compound & space group & theory & result \\
\hline
CsGaCr2O8 & C2/m & r2SCAN shifted to the HSE06 gap & refractive index (589 nm, nearly ⊥ bc plane) 2.00; n$_{b}$(589 nm) 2.04; 589 nm refractive index for polarization 5° off the c-axis 2.05 \\
La$_{3}$Rh$_{7}$Sn$_{2}$ & R$\bar{3}$m, rhombohedral & r2SCAN & minimum Rh–Rh interatomic distance 2.65 Å; nearest-neighbour Rh–Sn distance 2.65 Å; nearest-neighbour La–Rh distance 3.17 Å; nearest-neighbour La–Sn distance 3.27 Å \\
Sr$_{2}$MgIr$_{4}$Ge$_{3}$ & P$\bar{4}$m2, tetragonal & r2SCAN & imaginary part of the dielectric constant due to interband transitions at 0.5 eV 50; imaginary part of the dielectric constant due to interband transitions at 0.75 eV 36; imaginary part of the dielectric constant due to interband transitions at 1 eV 29; imaginary part of the dielectric constant due to interband transitions at 1.25 eV 25; imaginary part of the dielectric constant due to interband transitions at 1.5 eV 21; imaginary part of the dielectric constant due to interband transitions at 2 eV 18 \\
Y2Fe2B2CN & P4mm & r2SCAN & ρλ figure of merit along the worst transport axis 125 ×10⁻¹⁶ Ω m² \\